{"compound": "BiSb3Te6", "space_group": "Cm", "method": "PBE+D3(BJ)", "lattice parameter a [angstrom]": 7.458, "lattice constant b [angstrom]": 4.305, "lattice constant c [angstrom]": 20.00, "density ρ [g/cm³]": 6.983, "mean distance to the closest neighbouring atom [angstrom]": 3.045, "mean Bi–neighbor distance (6 nearest neighbors) [angstrom]": 3.144}
{"compound": "AlB2-type TiB2", "space_group": "P6/mmm", "system": "neutral B vacancy, 24-atom cell, B-rich", "method": "MACE-MPA-0 (machine-learned potential)", "ΔE_f [eV]": 2.8}
{"compound": "orthorhombic Al3AsP2", "space_group": "Cmc2_1", "method": "GGA-PBE", "mean As–neighbor distance (4 nearest neighbors) [angstrom]": 2.475}
{"compound": "trigonal Cd4S3Se(11-20) surface", "space_group": "P3m1", "system": "d_slab = 6.4 Å", "method": "GGA-PBE", "E_vac − E_VBM [eV]": 6.0}
{"compound": "tetragonal RbLiS(100) surface", "space_group": "P4/nmm", "system": "d_slab = 8.7 Å", "method": "HSE06@PBE", "calculated smallest valence-to-conduction band gap at the same k-point [eV]": 3.147}
{"compound": "rhombohedral Sc2BiAlO6", "space_group": "R-3", "method": "revPBE", "directional harmonic mean hole mass ⟨1/m_h*⟩⁻¹ [m_e]": 2.537}
{"compound": "orthorhombic ScGaN2(010) surface", "space_group": "Pmc2_1", "system": "d_slab = 5.9 Å", "method": "GGA-PBEsol", "electron affinity χ [eV]": 2.2}
{"compound": "Mn3Ir", "space_group": "P63/mmc", "system": "(0001) surface, 8.0 Å film", "method": "vdW-DF-cx", "remark": "doubtful", "vacuum work function [eV]": 5.2}
{"compound": "tetragonal Pd4Se(001) surface", "space_group": "P-42_1c", "system": "d_slab = 8.5 Å", "method": "r²SCAN", "mean distance to the closest neighbouring atom [angstrom]": 2.459, "film thickness (nucleus to nucleus) [angstrom]": 7.031, "minimum distance between any two atoms [angstrom]": 2.432}
{"compound": "cubic NbRu2Ti", "space_group": "Fm-3m", "method": "SevenNet-0 (machine-learned potential)", "formation energy [eV/atom]": -0.5}
{"compound": "rhombohedral AgInTe2 (silver indium telluride)", "space_group": "R3m", "system": "(11-20)-oriented surface, d_slab = 9.2 Å", "method": "GGA-PBEsol", "E_vac − E_VBM [eV]": 5.0}
{"compound": "monoclinic AuSbO4", "space_group": "C2/c", "method": "MACE-MPA-0+D3(BJ) (machine-learned potential)", "formation energy [eV/atom]": -0.9}
{"compound": "monoclinic Al3NPSb", "space_group": "Cm", "method": "MACE-MPA-0 (machine-learned potential)", "remark": "doubtful: it relaxed to a cell whose proportions differ from the given one's by over 8%", "cell volume per atom [A^3/atom]": 19}
{"compound": "rock-salt lanthanum arsenide(001) surface", "space_group": "Fm-3m", "system": "d_slab = 6.1 Å", "method": "GGA-PBEsol", "remark": "doubtful", "density of states within about 0.2 eV of the Fermi energy [states/eV per atom]": 0.060}
{"compound": "orthorhombic TiNbO4(010) surface", "space_group": "Cmmm", "system": "d_slab = 13.7 Å", "method": "GGA-PBE", "mean distance to the closest neighbouring atom [angstrom]": 1.961, "film thickness (nucleus to nucleus) [angstrom]": 12.97, "minimum distance between any two atoms [angstrom]": 1.826}
{"compound": "chalcopyrite copper gallium telluride", "method": "r²SCAN", "remark": "doubtful: it includes the strain energy of another functional's geometry", "formation energy [eV/atom]": -0.4, "experiment": "formation enthalpy = -168.2 kJ/mol"}
{"compound": "tetragonal LaSbTe(100) surface", "space_group": "P4/nmm", "system": "d_slab = 8.7 Å", "method": "GGA-PBEsol", "electron affinity χ [eV]": 4.2}
{"compound": "trigonal Hf2TiC3", "space_group": "P-3m1", "method": "PET-OMAD-S (machine-learned potential)", "formation energy [eV/atom]": -0.9}
{"compound": "trigonal GaAlNP(11-20) surface", "space_group": "P3m1", "system": "d_slab = 5.2 Å", "method": "PET-MAD-S 1.6 (machine-learned potential)", "surface energy [J m⁻²]": 0.7}
{"compound": "rhombohedral CdHgSSe(11-20) surface", "space_group": "R3m", "system": "d_slab = 6.4 Å", "method": "DFT-LDA", "calculated smallest valence-to-conduction band gap at the same k-point [eV]": 1.038}
{"compound": "monoclinic Ga7AlSbP2As5", "space_group": "Pm", "method": "PET-MAD-S 1.6 (machine-learned potential)", "VRH shear modulus G [GPa]": 40.67, "polycrystalline Young's modulus (Hill) [GPa]": 101.0, "Γ-point frequency of the computational cell's topmost phonon branch [cm⁻¹]": 400.6, "ΔH_mix relative to Ga7AlP3As5 (Pm) and Ga7AlSb3As5 (Pm) [meV/atom]": 9.999}
{"compound": "MnP-type palladium monosilicide(010) surface", "space_group": "Pnma", "system": "d_slab = 3.5 Å", "method": "GGA-PBE", "remark": "doubtful", "density of states within about 0.2 eV of the Fermi energy [states/eV per atom]": 0.478}
{"compound": "monoclinic InGa2Al3As6", "space_group": "Cm", "method": "PW91", "remark": "doubtful: it includes the strain energy of another functional's geometry", "formation energy [eV/atom]": -0.4}
{"compound": "SrCd2Sb2", "space_group": "P-3m1", "system": "(11-20) surface, 4.7 Å film", "method": "r²SCAN", "E_vac − E_VBM [eV]": 4.6}